Computed values

| Compound | Space group | Theory | E_form [eV atom⁻¹] |
|---|---|---|---|
| ErRh3Ge7 | R-3c | r2SCAN meta-GGA | -0.51 |
| ZrMnGe | Pnma | r2SCAN+rVV10 | -0.73 |